* HCl on Ni/Si-terminated NiSi(111) in the presence of preadsorbed hydrogen (2.6 × 10¹⁴ atoms/cm²), 1.16 nm² surface supercell: rev-vdW-DF2 d(Cl–H) in the adsorbate 1.31 Å